When a Zn atom (bonded to 4 O; 3.71 Å from the defect) at an O vacancy (charge +2; the missing O was bonded to 2 Ga and 2 Zn; nearest metals Ga at 2.1 Å, Zn at 2.2 Å, Zn at 2.5 Å, Ga at 2.6 Å and Ga at 3.4 Å) in In-Ga-Zn oxide (amorphous, 1:2:1 metal atomic ratio) is calculated with LAK on r2SCAN geometries (remark: such values missed their lab check; a learned potential made the glass; the sign means little, as η is near 1), the electric quadrupole interaction constant C_Q(⁶⁷Zn) is -16.6 MHz. When a Zn atom (with a share of the trapped electrons; neighbours O at 1.91 and 1.98 Å; nearest metal Zn at 2.46 Å; 1.92 Å from the defect) at an O vacancy holding one H (charge -1; as H on metal; the missing O was bonded to 5 Zn; nearest metals Zn at 1.8 Å, Zn at 1.9 Å, Zn at 2.1 Å, Zn at 2.2 Å and Zn at 2.3 Å) in amorphous In-Zn oxide (In:Zn = 1:2) is calculated with LAK on r2SCAN geometries (remark: such values missed their lab check; a learned potential made the glass; it may ionize in a larger cell; metals trap two of the electrons, and in HSE06 such forms are almost never as stable as charge +1), the electric quadrupole interaction constant C_Q(⁶⁷Zn) is 42.6 MHz and the EFG asymmetry parameter η is 0.55. When a Zn atom (bonded to 4 O; 3.73 Å from the defect) at an O vacancy with one H 3.9 Å away (charge -1; as H on metal; the missing O was bonded to 2 Ga and 1 Zn; the metals nearest to the vacant site are Zn at 1.2 Å, Ga at 1.8 Å, Ga at 2.2 Å, Zn at 3.1 Å and Zn at 3.6 Å) in In-Ga-Zn oxide (amorphous, 1:3:2 metal atomic ratio) is calculated with LAK on r2SCAN geometries (remark: such values missed their lab check; a learned potential made the glass; metals trap two of the electrons, and in HSE06 such forms are almost never as stable as charge +1; includes a lasting rearrangement of the glass; the sign means little, as η is near 1), the electric quadrupole interaction constant C_Q(⁶⁷Zn) is -22.7 MHz. When a Zn atom (neighbours O at 1.91, 1.95 and 2.02 Å; H at 1.78 Å; nearest metal Zn at 2.95 Å; 1.78 Å from the defect) at an O vacancy holding two H (charge 0; as two H on metals; the missing O was bonded to 4 Zn; nearest metals Zn at 1.6 Å, Zn at 2.1 Å, Zn at 2.1 Å, Zn at 2.7 Å and Zn at 3.5 Å) in amorphous oxide of Ga and Zn in the atomic ratio 1:5 is calculated with LAK on r2SCAN geometries (remark: such values missed their lab check; a learned potential made the glass; includes a lasting rearrangement of the glass), the electric quadrupole interaction constant C_Q(⁶⁷Zn) is -18.4 MHz and the EFG asymmetry parameter η is 0.58. When a Zn atom (bonded to 4 O at 1.91 to 2.06 Å) in amorphous oxide of Ga and Zn in the atomic ratio 1:2 (defect-free, quenched sample 6) is calculated with r2SCAN with semicore states (remark: such values missed their lab check; a learned potential made the glass), the electric quadrupole interaction constant C_Q(⁶⁷Zn) is 22.4 MHz. When a Zn atom (bonded to 4 O; 3.84 Å from the defect) at an O vacancy holding two H (charge +2; as one H on metal and a hydroxyl; the missing O was bonded to 2 In, 1 Ga and 1 Zn; nearest metals In at 2.2 Å, Zn at 2.2 Å, In at 2.3 Å, Ga at 2.3 Å and In at 3.4 Å) in In-Ga-Zn oxide (amorphous, 5:1:3 metal atomic ratio) is calculated with DFT (r2SCAN) (remark: such values missed their lab check; a learned potential made the glass), the electric quadrupole interaction constant C_Q(⁶⁷Zn) is -21.2 MHz and the EFG asymmetry parameter η is 0.84. We ran HSE06 on r2SCAN geometries on a Zn atom (bonded to 3 O and 1 H; to 4 O without the defect; 1.67 Å from the defect) at an O vacancy holding two H (charge 0; as two H on metals; the missing O was bonded to 4 Zn; nearest metals Zn at 1.9 Å, Zn at 1.9 Å, Zn at 2.3 Å, Zn at 2.4 Å and Zn at 3.1 Å) in amorphous In-Zn oxide (In:Zn = 1:5) (remark: such values missed their lab check; a learned potential made the glass) and found that its electric quadrupole interaction constant C_Q(⁶⁷Zn) is 24.1 MHz. We ran LAK on r2SCAN geometries on a Zn atom (bonded to 4 O at 1.87 to 2.17 Å) in In-Ga-Zn oxide (amorphous, 2:1:2 metal atomic ratio) (defect-free, quenched sample 6) (remark: such values missed their lab check; a learned potential made the glass) and found that its electric quadrupole interaction constant C_Q(⁶⁷Zn) is 34.0 MHz. We ran LAK on r2SCAN geometries on a Zn atom (bonded to 4 O at 1.90 to 1.99 Å) in In-Ga-Zn oxide (amorphous, 2:1:3 metal atomic ratio) (defect-free, quenched sample 7) (remark: such values missed their lab check; a learned potential made the glass) and found that its electric quadrupole interaction constant C_Q(⁶⁷Zn) is 18.6 MHz. When a Zn atom (bonded to 4 O; 2.63 Å from the defect) at interstitial H (charge -1; as a hydroxyl; nearest metals In at 2.5 Å, Zn at 2.5 Å, Zn at 2.6 Å, Zn at 2.6 Å and Zn at 2.7 Å) in amorphous In-Zn oxide (In:Zn = 1:3) is calculated with LAK on r2SCAN geometries (remark: such values missed their lab check; a learned potential made the glass; it may ionize in a larger cell; metals trap two of the electrons, and in HSE06 such forms are almost never as stable as charge +1; includes a lasting rearrangement of the glass), the electric quadrupole interaction constant C_Q(⁶⁷Zn) is 23.4 MHz. We ran HSE06 on r2SCAN geometries on a Zn atom (bonded to 3 O; to 4 O without the defect; 1.61 Å from the defect) at an O vacancy (charge 0; the missing O was bonded to 1 Ga and 3 Zn; nearest metals Zn at 1.5 Å, Zn at 1.6 Å, Zn at 1.9 Å, Ga at 1.9 Å and Zn at 3.7 Å) in amorphous oxide of Ga and Zn in the atomic ratio 1:1 (remark: such values missed their lab check; a learned potential made the glass) and found that its electric quadrupole interaction constant C_Q(⁶⁷Zn) is -17.5 MHz. When a Zn atom (bonded to 5 O at 2.01 to 2.38 Å) in amorphous oxide of Ga and Zn in the atomic ratio 5:1 (defect-free, quenched sample 6) is calculated with r2SCAN with semicore states (remark: such values missed their lab check; a learned potential made the glass), the electric quadrupole interaction constant C_Q(⁶⁷Zn) is 19.7 MHz.